formula  space group  case  method  remark  result
near-surface diffusion of O deeper into Si/Ti-terminated Ti5Si3(0001)  -  4.2 O/nm² adlayer (2/cell), weakest-bound atom, subsurface ≤ 2.15 Å deep → 2.15–4.3 Å deep, most stable site of each range, rest on the surface  r2SCAN+rVV10 on rescaled rev-vdW-DF2 geometries  not checked against measurements; the slab may have a lower magnetic state  overall barrier (without zero-point energy) 2.29 eV
reaction Co(CO)3(NO)(g) + 2 SiCl4(g) + 5 H2(g) → CoSi2(s) + 3 CO(g) + 1/2 N2(g) + 8 HCl(g) + H2O(g)  -  -  r2SCAN+rVV10//rev-vdW-DF2  this method missed its lab check, putting depositions too far uphill  electronic reaction energy 5.17 eV; reaction free energy with each gas at 1 bar (200 °C) 1.89 eV; reaction free energy with each gas at 1 bar (300 °C) 1.20 eV; reaction free energy with each gas at 1 bar (400 °C) 0.53 eV
gas-phase dissociation CrO2(OH)(OtBu) → CrO(OH)(OtBu) + O  -  -  PBE0-D3(BJ)//ωB97X-D3(BJ)  not checked against measurements; the double hybrid and the other functionals disagree  bond dissociation energy at 0 K 4.10 eV
amorphous indium zinc oxide with an atomic In:Zn ratio of 2:1  -  O atom (bonded to 2 In and 1 Zn; to 2 In and 2 Zn without the defect; 2.15 Å from the defect) at an O vacancy (charge +2; the missing O was bonded to 4 In; nearest metals In at 2.4 Å, In at 2.4 Å, In at 2.7 Å, In at 2.9 Å and Zn at 3.6 Å)  HSE06 on r2SCAN geometries  such values missed their lab check; a learned potential made the glass  quadrupole coupling C_Q of ¹⁷O 5.23 MHz
Zr substituting for Rh at the Σ5 (310)[001] symmetric tilt grain boundary in CsCl-type RhAl  -  substituting for Rh 1.3 Å from the boundary plane, one solute atom per 0.84 nm²  r2SCAN  not checked against measurements  segregation energy from a substitutional site in bulk RhAl (negative if bound) -2.42 eV
amorphous indium gallium oxide with an atomic In:Ga ratio of 2:1  -  O atom (bonded to 3 In and 1 Ga; 3.03 Å from the defect) at interstitial H (charge -1; as a hydroxyl; nearest metals In at 2.5 Å, Ga at 2.6 Å, In at 2.6 Å, In at 2.7 Å and In at 3.3 Å)  r2SCAN  not checked against measurements; a learned potential made the glass; metals trap two of the electrons, and in HSE06 such forms are almost never as stable as charge +1; without the cell's charged background, about 0.2 eV higher per unit of positive charge; with the core hole its sign may differ  initial-state O 1s binding-energy shift (relative to its element's mean in the defect-free film) 0.08 eV; initial-state O 1s binding-energy shift (relative to the same atom without the defect) 0.03 eV
α-cristobalite SiO2(101) with 4.9 NH2 per nm²  -  band of the wag of NH2 bonded to Hf and Si (mixed with the rock of NH2 bonded to Si; Si-N stretch of NH2 bonded to Si; the lower in wavenumber of 2 such; one mode per cell) at the reacting site after the step N-H* + HfCl4 → N-HfCl3* + HCl, 1.6 nm² cell  HSE06-D3(BJ)  not checked against measurements; one of several forms of this termination; the product may have lower forms  infrared intensity (per cell, field normal to the surface) 11 km/mol
amorphous indium zinc oxide with an atomic In:Zn ratio of 1:1  -  nearest metal to an H on metal at an O vacancy holding one H (charge +1)  HSE06 on r2SCAN geometries  such values missed their lab check; a learned potential made the glass; some sites aren't minima in HSE06; some sites include a lasting rearrangement of the glass  size of the quadrupole coupling C_Q of ⁶⁷Zn (mean over 14 sites where that is Zn) 20.5 MHz; size of the quadrupole coupling C_Q of ⁶⁷Zn (lowest of 14 sites where that is Zn) 10.7 MHz; size of the quadrupole coupling C_Q of ⁶⁷Zn (highest of 14 sites where that is Zn) 32.6 MHz; scatter (1σ) of the size of the quadrupole coupling C_Q of ⁶⁷Zn (over 14 sites where that is Zn) 7.4 MHz
clean m-HfO2(-111)  -  reaction GaMe3 → GaMe2* + Me* (dissociative adsorption), cell area 1.31 nm²  r2SCAN+rVV10  the saddle may be that of another motion; so low a frequency is only rough  lower bound on the transition state's imaginary frequency 40 cm-1
GaN  P6_3mc  fluorine on the nitrogen site at the undissociated basal-plane screw dislocation, Burgers vector 1/3⟨11-20⟩, line along ⟨11-20⟩, core structure: shuffle set, in the middle of a six-membered ring, one defect per 12.7 Å of line  r2SCAN  this method missed its lab check in Si  binding energy to the dislocation (positive if they attract, Fermi level 0.16 eV above the valence band) 1.40 eV; binding energy to the dislocation (positive if they attract, Fermi level 2.15 eV above the valence band) 2.62 eV
CCHCCC* → CCHCC* + C* on Al/Ru-terminated RuAl(110)  -  -  rev-vdW-DF2  not checked against measurements  reaction energy (each species adsorbed separately) -0.47 eV
cubic InP  F-43m  Sc(In) center, q = 0  r2SCAN  such values missed their lab check, which had only other elements; one k-point can split like atoms by about 0.3 eV  initial-state P 2p binding-energy shift from the perfect crystal (mean over 4 atoms 2.5 Å from the defect's centre) -0.34 eV; initial-state In 3d binding-energy shift from the perfect crystal (mean over 11 atoms 4.2 Å from the defect's centre) 0.02 eV
4H-SiC  P63mc  Cl on C's site next to interstitial C, on the hexagonal site of C, net spin 1 μB at charge 0 and 0 μB at charge -1  DD-r2SCAN  it has rearranged away from the named sites  transition level above valence band (0/-1) 3.10 eV; transition level below conduction band (0/-1) 0.40 eV
reaction W(CO)6(g) + 2 (CH3)2NNH2(g) → W(s) + 3 CH3NCH2(g) + 3 CO2(g) + HCN(g)  -  -  ωB97M-V with measured sublimation enthalpies  this method missed its lab check  reaction enthalpy at 298 K -0.76 eV
Ga2O3  R-3c  corundum structure, uniaxial tension along [10-10], all other stress components relaxed  r2SCAN  -  distance between the Ga-O neighbours that the load stretches most (at 10% tensile strain) 2.392 Å; distance between the Ga-O neighbours that the load stretches most (at 12.5% tensile strain) 2.536 Å
cubic SrTiO3  Pm-3m  Cd on Ti's site  r2SCAN  -  distance from the Cd atom to its nearest neighbour, O (charge 0) 2.12 Å; displacement of the Cd atom from the lattice site (charge 0) 0.16 Å; distance from the Cd atom to its nearest neighbour, O (charge -2) 2.14 Å; displacement of the Cd atom from the lattice site (charge -2) 0.00 Å
amorphous 3:2:1 indium-gallium-zinc oxide  -  O atom (neighbours Ga at 1.84 Å (which has 4 O), Ga at 1.92 Å (5 O), In at 2.08 Å (6 O)), melt-quench model no. 3, without defects  r2SCAN ΔSCF  not checked against measurements; a learned potential made the glass  core-level O 1s binding-energy shift (relative to its element's mean in the defect-free film) -0.28 eV
initially bare β-Si3N4(10-10) surface after substitution of 3 Cl for each of 2.3 N atoms per nm²  -  reaction N(surface) + 3 HCl(g) → 3 Cl(surface) + NH3(g), 1.32 nm² supercell  r2SCAN+rVV10  not checked against measurements; a rebuilt layer, which a real surface needn't reach  mean reaction energy (from 1.5 per nm² up to this coverage) -4.22 eV
oxygen vacancy near the a-La2O3/a-SiO2 interface  -  1.5 Å from interface 2 in a-SiO2, coordinated by 1 La and 2 Si  HSE06  one site in one model; includes a wider rearrangement of the stack; not converged with the cell's size; this method missed its lab check  transition level above valence band of amorphous La2O3 (+2/+1) 2.42 eV; transition level below conduction band of amorphous La2O3 (+2/+1) 2.31 eV; transition level above valence band of amorphous SiO2 (+2/+1) 4.60 eV; transition level below conduction band of amorphous SiO2 (+2/+1) 2.87 eV; transition level above valence band of amorphous La2O3 (+1/0) 2.62 eV; transition level below conduction band of amorphous La2O3 (+1/0) 2.11 eV
alpha-AlF3  R-3c  interstitial Ar  r2SCAN  -  distance from the Ar atom to its nearest neighbour, F (charge +1) 2.14 Å
single In adatom at a close-packed step of Ta(110)  -  -  transition-state theory on PBEsol  the same calculation in r2SCAN+rVV10 missed its lab check on barriers  rate per path of hopping along the step's foot (25 °C) 1.3e+08 s⁻¹; rate per path of hopping along the step's foot (100 °C) 8.7e+08 s⁻¹; rate per path of hopping along the step's foot (250 °C) 7.7e+09 s⁻¹; rate per path of hopping along the step's foot (400 °C) 2.6e+10 s⁻¹
uncoated RuO2(110) substrate  -  ordered monolayer of the carboxylic acid C19H38O2 (R-COOH → RCOO* + H*, R = octadecyl, H* on a surface anion), grafting density 3.4 molecules/nm², 2 per simulation cell  r2SCAN+rVV10 on rev-vdW-DF2 geometries  not checked against measurements; r2SCAN+rVV10's magnetism here may be an artefact; without spin, though the layer may be magnetic  reaction energy per molecule (from the uncoated surface and the gas, negative if favourable) -3.99 eV
the reaction Ru(CH3)Cp(CO)2* → Ru(cyclo[CCHCHCHCH])(CH3)(CO)2* + H* on Ru(0001) precovered with 7.5 NH per nm²  -  1.59 nm² cell  harmonic transition-state theory on RPBE//rev-vdW-DF2  the layer has a lower arrangement that the search missed; may be too fast, as any rise to the separated fragments isn't counted; the reactant is unbound in this method, so this means little  log10 of the forward rate constant in s⁻¹ (200 °C) 6.9; log10 of the forward rate constant in s⁻¹ (300 °C) 7.9; log10 of the forward rate constant in s⁻¹ (400 °C) 8.5
an extra O atom in amorphous TiSi  -  in one cell, at the most stable site, with nearby atoms Ti 1.99, Ti 2.01, Ti 2.01, Ti 2.03 Å away, without zero-point energy  r2SCAN  not checked against measurements; a site's energy may be too low, if the glass itself settled; a most stable site has a host atom moved to another place, and a lower one may have been missed; a learned potential made the glass  solution energy at the most stable site (per atom, from triplet O2 gas) -4.06 eV
the reaction Rh(hfac)(CO)2* → Rh(hfac)(CO)* + CO* on Rh(211) precovered with 4.5 Si per nm²  -  1.78 nm² cell, hfac: hexafluoroacetylacetonate  optB88-vdW//rev-vdW-DF2  the same calculation in rev-vdW-DF2 missed its lab check on clean surfaces' barriers; DFT didn't follow the whole path  activation barrier from the adsorbed reactant 0.22 eV; energy of the transition state relative to the gas-phase reactant -3.10 eV
gas-phase ion-pair formation e⁻ + Ta(NEt)Cl3 → TaCl3⁻ + NEt⁺ (rearranged) + e⁻  -  -  CCSD(T)//ωB97X-D3(BJ)  not checked against measurements; a ground state's spin is unsure  thermochemical threshold energy at 0 K 11.94 eV
m-ZrO2  -  vanadium substitutional on zirconium, total spin moment of 2 μB in the -1 charge state and 3 μB in the -2 charge state  r2SCAN  from an extrapolated curve; such values missed their lab check  relaxation energy (charge -2, from the geometry of charge -1) 0.88 eV; Huang Rhys factor (charge -2, from the geometry of charge -1) 22
complexation equilibrium [Pd(H2O)4]²⁺ + I⁻ ⇌ [PdI(H2O)3]⁺ + H2O in water  -  -  r2SCAN-D4/SMD//B3LYP-D4 with 12 explicit outer waters  the same calculation in ωB97M-V/SMD missed its lab check; the method's mean absolute error on like measurements is 2.9 log units; a structure keeps a stray imaginary mode  log10 of the binding constant at 25 °C 8.5
SiH3N(CH3)2* → N(CH3)2* + SiH3* on silicon-terminated tetragonal MoSi2(112) with 2.4 preadsorbed (CH3)3CN/nm²  -  supercell area of 1.65 nm²  optB88-vdW//rev-vdW-DF2  the same calculation in rev-vdW-DF2 missed its lab check on clean surfaces' barriers; DFT didn't follow the whole path  activation barrier from the adsorbed reactant 1.32 eV; energy of the transition state relative to the gas-phase reactant 0.80 eV
H/Si(110) at a coverage of one H on every top-layer Si atom  -  etch step F2(g) → F (on the site's neighbour Si) + F (on the site's own Si), with the surface's Si-Si (the named bond) parted (the first reaction of F2 near the Si-Si chain bond of (*Si)(*SiH)2SiH), cell area 1.25 nm²  RPBE//r2SCAN+rVV10  not checked against measurements; a state is metallic, and so sensitive to the k-mesh; a state may be no true minimum; a structure isn't fully relaxed  adsorption energy before reaction (negative if bound) -0.03 eV
C  Fd-3m  Na(C) center, charge -1, spin 1, about C2v symmetry, nucleus: Na with 12 C at 1.87 to 2.57 Å, part of the defect, 1.87 Å from the atom with the most spin  r2SCAN on HSE06 geometries  the isotropic part lacks core polarization  isotropic ²³Na hyperfine coupling a -13.2 MHz; axial ²³Na hyperfine coupling b (A∥ = a + 2b) -17.2 MHz
gaseous BaF2  -  name: barium difluoride  binary-encounter-Bethe (BEB) theory on G0W0 levels//ωB97X-D3(BJ)  not checked against measurements; too low, as an outer core shell is left out  total electron-impact ionization cross section at 12 eV 0.117 Å²; total electron-impact ionization cross section at 15 eV 1.05 Å²; total electron-impact ionization cross section at 20 eV 2.42 Å²; total electron-impact ionization cross section at 30 eV 4.18 Å²; total electron-impact ionization cross section at 50 eV 5.78 Å²; total electron-impact ionization cross section at 70 eV 6.30 Å²